Simulation summary

| compound | case | theory | remark | result |
|---|---|---|---|---|
| α-cristobalite SiO2(101) with 4.9 single silanols per nm² | band of the O-H stretch of weakly hydrogen-bonded OH bonded to Si (3 modes per cell) at the reacting site before the step La-O-H* + HfCl4 → La-O-HfCl3* + HCl (earlier: LaCp3 binds at O-H and loses Cp as CpH, then H2O replaces the grafted group's Cp with OH, releasing CpH (twice)), 1.6 nm² cell | rev-vdW-DF2 | such values missed their lab check in r2SCAN+rVV10; other bonds also changed, which the equation doesn't show | mean harmonic wavenumber weighted by IR intensity 3626 cm-1 |
| amorphous InGaZnO_x (In/Ga/Zn molar ratio 2/3/1) | Ga atom (bonded to 5 O at 1.89 to 2.13 Å), defect-free, quenched sample 5 | HSE06 on r²SCAN geometries | such values missed their lab check; a learned potential made the glass | C_Q (e²qQ/h) of ⁷¹Ga 9.3 MHz |
| alpha-Al2O3 | (N_O + Si_Al) complex, charge +1, spin 1/2, about C1 symmetry, nucleus: Al with 5 O at 1.82 to 1.99 Å and 1 N at 2.16 Å, 2.16 Å from the atom with the most spin | r²SCAN on HSE06 geometries | the isotropic part lacks core polarization | isotropic component of the aluminum-27 hyperfine interaction 0.70 MHz; axial part b of the aluminum-27 hyperfine interaction (A∥ = A_iso + 2b) 3.33 MHz |
| otherwise H-terminated Ge(001)-(2×1) | reaction InCl3(g) → InCl2* + Cl* (dissociative adsorption) at the two atoms of one dimer (bare Ge and bare Ge), 2.56 nm² cell | HSE06-D3(BJ)//r²SCAN+rVV10 | r2SCAN+rVV10 missed its lab check on barriers; a higher saddle may lie on the way; no saddle was found | E_a from the start of the path 0.07 eV |